Ba2OBr2 [No. 72]
functional: r2SCAN+rVV10
RMS atomic displacement (Ba, a axis, 298 K): 0.147 Å
rms displacement u_rms of Ba along [010] at T = 298 K: 0.132 Å
rms vibrational amplitude of barium in the c direction at 298 K: 0.116 Å
RMS atomic displacement (O, a axis, 298 K): 0.133 Å
rms displacement u_rms of O along [010] at T = 298 K: 0.139 Å
rms vibrational amplitude of oxygen in the c direction at 298 K: 0.110 Å

Ca2GaIrO6 [No. 14]
functional: r2SCAN
RMS atomic displacement (Ca, a axis, 298 K): 0.081 Å
rms displacement u_rms of Ca along [010] at T = 298 K: 0.078 Å
rms vibrational amplitude of calcium in the c direction at 298 K: 0.080 Å
RMS atomic displacement (Ga, a axis, 298 K): 0.066 Å
rms displacement u_rms of Ga along [010] at T = 298 K: 0.063 Å
rms vibrational amplitude of gallium in the c direction at 298 K: 0.062 Å

CsHo2Ag3Te5 [No. 63]
functional: r2SCAN+rVV10
RMS atomic displacement (Ho, a axis, 298 K): 0.110 Å
rms displacement u_rms of Ho along [010] at T = 298 K: 0.119 Å
rms vibrational amplitude of holmium in the c direction at 298 K: 0.108 Å
RMS atomic displacement (Te, a axis, 298 K): 0.113 Å
rms displacement u_rms of Te along [010] at T = 298 K: 0.112 Å
rms vibrational amplitude of tellurium in the c direction at 298 K: 0.110 Å

BaCu2(AsO4)2 [No. 14]
functional: r2SCAN
RMS atomic displacement (Ba, a axis, 298 K): 0.103 Å
rms displacement u_rms of Ba along [010] at T = 298 K: 0.123 Å
rms vibrational amplitude of barium in the c direction at 298 K: 0.091 Å
RMS atomic displacement (Cu, a axis, 298 K): 0.109 Å
rms displacement u_rms of Cu along [010] at T = 298 K: 0.110 Å
rms vibrational amplitude of copper in the c direction at 298 K: 0.080 Å

Ba4AlSbO8 [No. 65]
functional: r2SCAN
RMS atomic displacement (Ba, a axis, 298 K): 0.080 Å
rms displacement u_rms of Ba along [010] at T = 298 K: 0.073 Å
rms vibrational amplitude of barium in the c direction at 298 K: 0.080 Å
RMS atomic displacement (Al, a axis, 298 K): 0.084 Å
rms displacement u_rms of Al along [010] at T = 298 K: 0.067 Å
rms vibrational amplitude of aluminum in the c direction at 298 K: 0.082 Å

wurtzite-stannite Cu2CdSiS4
functional: r2SCAN
RMS atomic displacement (Si, a axis, 298 K): 0.086 Å
rms displacement u_rms of Si along [010] at T = 298 K: 0.086 Å
rms vibrational amplitude of silicon in the c direction at 298 K: 0.083 Å
RMS atomic displacement (S, a axis, 298 K): 0.096 Å
rms displacement u_rms of S along [010] at T = 298 K: 0.097 Å
rms vibrational amplitude of sulfur in the c direction at 298 K: 0.092 Å

NaNdSe2 [R-3m]
functional: r2SCAN+rVV10
rms vibrational amplitude of sodium in the c direction at 298 K: 0.131 Å
u_rms,⊥c(Na, 298 K): 0.145 Å
rms vibrational amplitude of neodymium in the c direction at 298 K: 0.111 Å
u_rms,⊥c(Nd, 298 K): 0.086 Å
rms vibrational amplitude of selenium in the c direction at 298 K: 0.101 Å
u_rms,⊥c(Se, 298 K): 0.095 Å

Na3BN2 [No. 14]
functional: r2SCAN
RMS atomic displacement (N, a axis, 298 K): 0.103 Å
rms displacement u_rms of N along [010] at T = 298 K: 0.109 Å
rms vibrational amplitude of nitrogen in the c direction at 298 K: 0.119 Å

tetragonal sodium thioantimonate
functional: r2SCAN
rms vibrational amplitude of sodium in the c direction at 298 K: 0.200 Å
u_rms,⊥c(Na, 298 K): 0.220 Å
rms vibrational amplitude of antimony in the c direction at 298 K: 0.130 Å
u_rms,⊥c(Sb, 298 K): 0.120 Å
rms vibrational amplitude of sulfur in the c direction at 298 K: 0.166 Å
u_rms,⊥c(S, 298 K): 0.151 Å

magnesium tantalate (MgTa2O6) [No. 60]
functional: r2SCAN
RMS atomic displacement (Mg, a axis, 298 K): 0.075 Å
rms displacement u_rms of Mg along [010] at T = 298 K: 0.077 Å
rms vibrational amplitude of magnesium in the c direction at 298 K: 0.070 Å
RMS atomic displacement (Ta, a axis, 298 K): 0.057 Å
rms displacement u_rms of Ta along [010] at T = 298 K: 0.058 Å
rms vibrational amplitude of tantalum in the c direction at 298 K: 0.054 Å

MgIn4SnSe8 [No. 160]
functional: r2SCAN+rVV10
rms vibrational amplitude of selenium in the c direction at 298 K: 0.141 Å
u_rms,⊥c(Se, 298 K): 0.120 Å

Hf2CP [No. 194]
functional: r2SCAN
rms vibrational amplitude of hafnium in the c direction at 298 K: 0.051 Å
u_rms,⊥c(Hf, 298 K): 0.056 Å
rms vibrational amplitude of carbon in the c direction at 298 K: 0.065 Å
u_rms,⊥c(C, 298 K): 0.063 Å
rms vibrational amplitude of phosphorus in the c direction at 298 K: 0.055 Å
u_rms,⊥c(P, 298 K): 0.061 Å